Computed values

compound	case	functional	remark	result
Al(CH3CH(CH3)O)(C2H5)(ad) dissociation to Al(CH3CH(CH3)O)(ad) + C2H5(ad) over Al3Ti(110) with Al termination	-	r2SCAN+rVV10//rev-vdW-DF2	the same calculation in rev-vdW-DF2 missed its lab check; the top lies below the separated reactants or products	forward activation barrier from the adsorbed reactant 0.91 eV
cleavage of adsorbed cyclo[CH(SiH2)CHCHCHCH] into adsorbed cyclopentadienyl and adsorbed SiH2 on the mixed Co/Si-terminated CoSi(100) surface	-	rev-vdW-DF2	this method missed its lab check	forward activation barrier from the adsorbed reactant 0.83 eV
decomposition of surface-bound Ru(CH3C(CH)CHC(CH2)CH3) to adsorbed Ru and adsorbed CH3C(CH)CHC(CH2)CH3 on ruthenium (0001)	-	RPBE//rev-vdW-DF2	-	forward activation barrier from the adsorbed reactant 0.71 eV
reaction Rh(Me-amd)(CO)2* → Rh(CH3NC(CH3)NCH2)(CO)2* + H* on Al/Rh-terminated RhAl(110)	Me-amd: N,N'-dimethylacetamidinate	optB88-vdW//rev-vdW-DF2	the same calculation in rev-vdW-DF2 missed its lab check	forward activation barrier from the adsorbed reactant 0.97 eV; transition-state energy referenced to the vapour-phase reactant -2.08 eV
W–O bond cleavage in adsorbed WO on W(110), leaving W* and O*	-	optB88-vdW//rev-vdW-DF2	the same calculation in rev-vdW-DF2 missed its lab check	forward activation barrier from the adsorbed reactant 0.79 eV
Al(CH3)Cl(a) → Al(CH3)(a) + Cl(a) on the Al-terminated (110) face of Al3Ta	-	RPBE//rev-vdW-DF2	the top lies below the separated reactants or products	forward activation barrier from the adsorbed reactant 0.33 eV
elementary step SiHCH2CHCH2* → SiCH2CHCH2* + H* on the Ni-terminated (100) surface of δ-Ni2Si (axes b < a < c)	-	RPBE//rev-vdW-DF2	-	forward activation barrier from the adsorbed reactant 0.20 eV
bond scission of adsorbed SiH2Cl that gives SiH2* and Cl* on iridium (111)	-	optB88-vdW//rev-vdW-DF2	the same calculation in rev-vdW-DF2 missed its lab check; further bonds break past the saddle	forward activation barrier from the adsorbed reactant 0.40 eV
Pt(CH2CHCH2)* -> Pt(CH2CHCH)* + H* on PtSi(011) with Si termination, in the b < a < c setting	-	RPBE//rev-vdW-DF2	the barrier may be too low, as DFT didn't follow the whole path	forward activation barrier from the adsorbed reactant 1.07 eV
reaction Sc(acac)2* → Sc(CH3C(O)CHC(CH2)O)(acac)* + H* on Al/Sc-terminated Al3Sc(111)	acac: acetylacetonate	r2SCAN+rVV10//rev-vdW-DF2	the same calculation in rev-vdW-DF2 missed its lab check	forward activation barrier from the adsorbed reactant 0.66 eV
reaction Ta(Cp)* → Ta* + (Cp)* on N-terminated ε-TaN(10-11)	-	optB88-vdW//rev-vdW-DF2	the same calculation in rev-vdW-DF2 missed its lab check; the saddle has no imaginary mode on a rigid slab	forward activation barrier from the adsorbed reactant 3.02 eV
the reaction Mo((CH3)3CN)2(CH3NCH2)(N(CH3)2)* → Mo((CH3)3CN)2(N(CH3)2)* + CH3NCH2* on Si-terminated tetragonal MoSi2(112)	-	optB88-vdW//rev-vdW-DF2	the same calculation in rev-vdW-DF2 missed its lab check	forward activation barrier from the adsorbed reactant 0.32 eV
decomposition of surface-bound H2 to 2 surface-bound hydrogen atoms on Mo(110) already carrying 5.3 Cl per nm²	1.12 nm² cell	rev-vdW-DF2	this method missed its lab check on clean surfaces' barriers	forward activation barrier from the adsorbed reactant 0.06 eV; reverse activation barrier from the separately adsorbed products 1.07 eV; transition-state energy referenced to the vapour-phase reactant -0.08 eV; transition-state energy relative to that on the clean surface, both referenced to the gas phase 0.25 eV
ligand dissociation step Ni(cyclo[CCHCHCHCH])(NO)(ad) → cyclo[CCHCHCHCH](ad) + Ni(NO)(ad) on the Si-terminated (111) facet of NiSi2	-	r2SCAN+rVV10//rev-vdW-DF2	the same calculation in rev-vdW-DF2 missed its lab check	forward activation barrier from the adsorbed reactant 1.68 eV
bond scission of adsorbed CH3NCH that gives CH3N* and CH* on the Si-terminated (10-12) surface of NbSi2	-	r2SCAN+rVV10//rev-vdW-DF2	the same calculation in rev-vdW-DF2 missed its lab check	forward activation barrier from the adsorbed reactant 0.68 eV
reaction SiClI* → SiI* + Cl* on Si-terminated ZrSi2(021) (axes c < a < b)	-	optB88-vdW//rev-vdW-DF2	the same calculation in rev-vdW-DF2 missed its lab check; the saddle is mainly another motion than the bond's breaking	forward activation barrier from the adsorbed reactant 0.25 eV
*HCN → *CN + *H on the N/Ti-terminated TiN(100) facet	-	r2SCAN+rVV10//rev-vdW-DF2	the same calculation in rev-vdW-DF2 missed its lab check	forward activation barrier from the adsorbed reactant 0.88 eV; transition-state energy referenced to the vapour-phase reactant -0.03 eV
the reaction CH2N* → CH2* + N* on Al/Ni-terminated NiAl(110)	-	rev-vdW-DF2	this method missed its lab check	forward activation barrier from the adsorbed reactant 1.83 eV
the reaction CoCp(CO)* → Co(CO)* + (Cp)* on Co(0001)	-	rev-vdW-DF2	this method missed its lab check; the saddle has no imaginary mode on a rigid slab; the barrier may be far too high, as the path may not begin at the reactant's lowest pose	forward activation barrier from the adsorbed reactant 0.70 eV
reaction RhO(MeCp)* → Rh(MeCp)* + O* on Rh(211)	-	RPBE//rev-vdW-DF2	-	forward activation barrier from the adsorbed reactant 0.07 eV
reaction Al(CH3)* → Al* + CH3* on Al-terminated θ-CuAl2(001)	-	rev-vdW-DF2	this method missed its lab check	forward activation barrier from the adsorbed reactant 0.32 eV
dissociation of adsorbed CNH2 into adsorbed NH2 and adsorbed atomic carbon on the Si-terminated (111) surface of C54 TiSi2	-	optB88-vdW//rev-vdW-DF2	the same calculation in rev-vdW-DF2 missed its lab check	forward activation barrier from the adsorbed reactant 0.46 eV
the reaction Mo(NH2)* → Mo* + NH2* on Mo/N-terminated β-Mo2N(001)	-	RPBE//rev-vdW-DF2	-	forward activation barrier from the adsorbed reactant 0.79 eV
Al(CH3CH(CH2)CH3)2(ad) → Al(CH3CH(CH2)CH3)(ad) + CH3CH(CH2)CH3(ad) on CoAl(110) (Al/Co-terminated)	-	r2SCAN+rVV10//rev-vdW-DF2	the same calculation in rev-vdW-DF2 missed its lab check; the slab's lower magnetic state isn't used	forward activation barrier from the adsorbed reactant 0.24 eV